[DFT (PBE)] palladium silicide (Pd2Si) in Fm-3m, cubic, +0.5% (001) biaxial strain: minimum optical phonon frequency ω_min at the Γ point (imaginary modes negative) = 177.6 cm-1